| compound | system | functional | remark | result |
|---|---|---|---|---|
| otherwise clean Si(001)-2×1 | reaction In(CH3)2* → InCH3* + CH3* (decomposition of an adsorbed fragment; the group's CH3 moves to a surface Si atom that is three or more bonds from its site, and its In atom bonds to a surface Si atom that is two bonds from its site) at the two atoms of one dimer (Si-In(CH3)2 and Si-CH3), 2.36 nm² cell | HSE06-D3(BJ)//r²SCAN+rVV10 | r2SCAN+rVV10 missed its lab check on barriers; the path was followed in a higher electronic state; the surface rearranged as it relaxed | activation barrier 0.25 eV; reverse barrier 1.68 eV |
| otherwise clean Si(001)-2×1, with its top two layers of Ge | reaction H* + H* → H2(g) (recombinative desorption) at neighbouring atoms of two dimers in one row (Ge-H and Ge-H), 2.36 nm² surface cell | r²SCAN+rVV10 | this method missed its lab check on barriers; the reference surface relaxed to a lower form | activation barrier 1.41 eV; reverse barrier (from the adsorbed products) 0.54 eV |
| amorphous HfO2 film surface carrying 6.7 fluorine atoms per nm² | ligand transfer F* + SiCl2(CH3)2 → Cl* + SiFCl(CH3)2, which hands Cl to a top Hf atom (originally bonded to 5 F and 1 O), 1.19 nm² surface cell | r²SCAN+rVV10 | this method missed its lab check on barriers; a higher saddle may lie on the way; one patch of a glass that a learned potential made; the barrier may be largely the molecule's release from another site; the surface is metastable, as it has a lower form | activation barrier (from the adsorbed state) 1.09 eV; transition-state energy (relative to the separated reactants) 0.11 eV; reverse barrier (from the adsorbed products) 0.93 eV; overall barrier (largest rise from any state to a later one, desorption included) 1.09 eV |
| amorphous SiO2 with 4.1×10¹⁴ OH/cm² | reaction C6H12BO3* + H* → C6H13BO3 at a full inhibitor layer of pinacolborane (bound by HBpin + H* → BC6H12O2* + H2; 2.8 per nm²), 1.45 nm² supercell | r²SCAN+rVV10 | this method missed its lab check on layers' densities and losses; one patch of a glass that a learned potential made; the reference surface relaxed to a lower form; the slab has a lower form | activation barrier 1.79 eV; reaction energy (to the adsorbed products) 1.51 eV; reaction energy (to the separated products) 2.21 eV; desorption energy of the gaseous product 0.71 eV |
| bare (110) face of tungsten | reaction [C2H3O2]* + MoCl5 → Cl* + [C2H3O2]MoCl4* at a full inhibitor layer of acetic acid (bound by AcOH → C2H3O2* + ½ H2; 7.4 per nm²), 1.48 nm² supercell | rev-vdW-DF2//r²SCAN+rVV10 | not checked against measurements; the adsorbed precursor is ionized, so this holds only at about one per cell | activation barrier (from the adsorbed state) 2.99 eV |
| β-Si3N4(0001) with 6.0 NH2 and 6.0 NH per nm² | reaction N-H* + Mo(NtBu)2(NMe2)2 → N-Mo(NtBu)2(NMe2)* + HNMe2 (first ligand exchange), 1.50 nm² cell | r²SCAN+rVV10 | this method missed its lab check on barriers | activation barrier (from the adsorbed state) 0.83 eV; transition-state energy (relative to the separated reactants) 0.03 eV; reverse barrier (from the adsorbed products) 0.59 eV |
| clean α-Al2O3(0001) surface | reaction SiMe2(NMe2)2 → SiMe2(NMe2)* + NMe2* (dissociative adsorption), 1.37 nm² surface cell | ωB97M-V//r²SCAN+rVV10 | r2SCAN+rVV10 missed its lab check on barriers | activation barrier (from the adsorbed state) 0.47 eV; transition-state energy (relative to the separated reactants) -2.13 eV; reverse barrier 0.61 eV |